We ran SevenNet-l3i5+D3(BJ) (machine-learned potential) on KSnFI2 [P21/m] (remark: doubtful: it relaxed to a cell whose proportions differ from the given one's by over 8%) and found that its E_form is -1.68 eV atom⁻¹.
We ran mBEEF on Y4MgSe7 [Cm] (remark: doubtful: it includes the strain energy of another functional's geometry) and found that its E_form is -1.93 eV atom⁻¹.